DFT results

crystal	space group	theory	result
Nb4Sc2Si3C3	C2/c, No. 15	DFT (r2SCAN)	C 2p PDOS per atom integrated over occupied states 3.2; band center ε_2p − EF of occupied C states -3.99 eV
MgAgRbSe2	Cmme, No. 67	r²SCAN+rVV10	nearest-neighbour Ag–Se distance 2.47 Å; nearest-neighbour Mg–Se distance 2.59 Å; nearest-neighbour Rb–Se distance 3.55 Å
NpTl3Li2Se6	C2/m, No. 12	r²SCAN+rVV10	D(EF) with spin-orbit interaction 0.35 per eV per atom
TlRuH2Cl8	P-1	r²SCAN+rVV10	convex hull distance ΔE_hull 17 meV/atom; cohesive energy Ec 2.82 eV per atom; crystal density 3.60 g/cm3; formation enthalpy with spin-orbit coupling -0.789 eV per atom
Y12Ni5In	Immm	DFT (r2SCAN)	width of the photon-energy range with hyperbolic dispersion 0.00 eV; average imaginary part of the interband relative permittivity (800–2500 nm) 37
Sr2Mg6In3	P-62m	DFT (r2SCAN)	⟨q_Bader⟩(Sr) 1.36 e; ⟨q_Bader⟩(Mg) 0.90 e; ⟨q_Bader⟩(In) -2.70 e
RuFeMg2O6	R3, No. 146	r²SCAN+U	Pugh ratio (K/G) 2.02; longitudinal sound velocity vL 7.84 km/s; transverse wave speed cT 4.29 km/s; average speed of sound 4.78 km/s; Debye temperature θD 655 K; minimum phonon thermal conductivity 1.9 W/m·K
Rh2LaCa2	Immm, No. 71	DFT (r2SCAN)	smallest rhodium–rhodium separation d_min 2.71 Å; nearest-neighbour La–Rh distance 2.73 Å; nearest-neighbour Ca–Rh distance 3.11 Å
RaPb2Br6	P-31m	r²SCAN shifted to the HSE06 gap with spin–orbit coupling	refractive index n (λ → ∞) 2.01; high-frequency dielectric constant 4.04; refractive index at 589 nm 2.11; long-wavelength birefringence 0.017; birefringence (λ = 589 nm) 0.022; Abbe number Vd 13
RbCaMn2Br8	P-3	r²SCAN+U+rVV10	heat of formation -1.44 eV per atom
RuTlRb2Cl6	I4/m, No. 87	r²SCAN+rVV10	conduction-band effective mass parallel to the ab plane 1.4 mₑ
Bi2RbCs2Cl9	P321, No. 150	r²SCAN+rVV10	conduction-band effective mass parallel to the ab plane 0.60 mₑ; me*[001] 1.3 mₑ